## gas-phase dissociation BuPO3H2 → CH2CH2P(O)(OH)2 + C2H5, parent molecule: butylphosphonic acid
r2SCAN-D4//ωB97X-D3(BJ) results
remark: not checked against measurements
bond dissociation energy at 0 K: 3.33 eV

## amorphous Si3N4 with surface densities of 4.3 NH2 and 4.3 NH per nm², tetrakis(dimethylamido)hafnium adsorbed on a full inhibitor layer of acetic acid (bound by AcOH + NH2* → C2H3O2* + NH3; 4.3 per nm²), less one molecule per cell,, 10 Pa gas pressure, 1.16 nm² cell
transition-state theory on rev-vdW-DF2//r2SCAN+rVV10 results
remark: not checked against measurements; one patch of a glass that a learned potential made; the slab has a lower form; with estimated vibrations
log10 of the equilibrium fractional coverage by the intact molecule, ignoring reactions (250 °C): -9.1

## GaAs(110) passivated with one OH group on every outermost Ga and one H atom on every outermost As, band of the O-H stretch of OH bonded to Ga (6 modes per cell), lateral cell size 1.4 nm²
r2SCAN+rVV10 results
mean length of the stretching bonds: 0.964 Å
Cartesian force constant between the bond's two atoms (along the bond): 49.4 eV/Å²

## diamond cubic silicon, vacancy paired with substitutional Ge, charge +1, spin 1/2, about Cs symmetry, nucleus: Si with 3 Si at 2.34 to 2.37 Å, 3.86 Å from the atom with the most spin, mean of 2 alike
DD-PBE0 on HSE06 geometries results
remark: sensitive to the k-mesh; rough, as it's sensitive to the k-mesh; the isotropic part lacks core polarization
isotropic ²⁹Si hyperfine coupling a: -22.6 MHz
axial ²⁹Si hyperfine coupling b (A∥ = a + 2b): -2.06 MHz

## carbon–cesium neutral-atom pair in isolation, lowest-energy spin-unrestricted solution found
scalar-relativistic r2SCAN results
net number of unpaired spins (1 Å apart): 1
net number of unpaired spins (1.1 Å apart): 1
net number of unpaired spins (1.2 Å apart): 1
net number of unpaired spins (1.3 Å apart): 1
net number of unpaired spins (1.4 Å apart): 1
net number of unpaired spins (1.5 Å apart): 1

## TaN (tantalum nitride) [P-6m2, hexagonal], WC prototype, tensile loading in the [2-1-10] direction at fixed hydrostatic pressure P = 4 GPa, other stresses relaxed, stress and strain referenced to equilibrium at P
r2SCAN results
transverse strain (along [0001], at 15% tensile strain): -1.6 %
transverse strain (along [0001], at 17.5% tensile strain): -1.8 %
transverse strain (along [0001], at 20% tensile strain): -2.1 %
transverse strain (along [0001], at 22.5% tensile strain): -2.3 %
transverse strain (along [0001], at 25% tensile strain): -2.6 %
transverse strain (along [0001], at 27.5% tensile strain): -3.0 %

## O-covered Mo(110) (0.50 ML, threefold sites, 2×1), Br atom (bonded to Hf, and to Mo of the surface) of intact adsorbed HfBr4, coverage 0.89 × 10¹⁴ cm⁻²
RPBE ΔSCF on r2SCAN+rVV10 geometries results
remark: its lab check passed, but had no case like this; partly dissociated, with a bond stretched by over 18%
core-level Br 3d5/2 binding energy (from the Fermi level, calibrated to one measured line): 69.22 eV

## Te_S in free-standing monolayer 1T-ZrS2
HSE06 results
remark: such sites, shapes and spins missed their lab check
net spin moment (charge +2): 0.0 μB
distance from the Te atom to its nearest neighbour, S (charge +2): 2.44 Å
Bader charge of the Te atom (charge +2): -0.10 e
net spin moment (charge +1): 1 μB
distance from the Te atom to its nearest neighbour, Zr (charge +1): 2.99 Å
Bader charge of the Te atom (charge +1): -0.50 e

## bare RuAl (110) substrate, C atom (bonded to H, 2 C and Co; one of 6 alike) of intact adsorbed CoCp2, coverage 1.00 × 10¹⁴ cm⁻²
r2SCAN+rVV10 results
remark: partly dissociated, with a bond stretched by over 18%; at best metastable, as a reacted form is lower
bond length C-H: 1.08 Å
bond length C-C: 1.42 Å
bond length C-Co: 1.97 Å
height above the adsorbate-free surface's top heavy atom: 3.7 Å

## SiMe3(NHSiMe3) adsorbed on bare Ge(100), with buckled dimers (p(2×2)), coverage 0.78 per nm², intact
r2SCAN+rVV10 results
shortest bond from adsorbate N to surface Ge: 2.22 Å
largest change in Si-N bond length on adsorption: 0.098 Å
largest change in Si-C bond length on adsorption: -0.026 Å
largest change in N-H bond length on adsorption: 0.017 Å

## bromine–gold neutral-atom pair in isolation, lowest-lying state found, measured from the free-atom dissociation limit
scalar-relativistic PBE0 results
remark: not checked against measurements
interaction energy (0.35 Å apart): 9443.9 eV
interaction energy (0.4 Å apart): 6509.0 eV
interaction energy (0.45 Å apart): 4591.7 eV
interaction energy (0.5 Å apart): 3266.1 eV
interaction energy (0.6 Å apart): 1730.3 eV
interaction energy (0.7 Å apart): 993.4 eV

## gaseous SiF(SH)⁻, doublet, anion of: fluoro(sulfanyl)silicon
ωB97X-D3(BJ) results
zero-point energy: 0.294 eV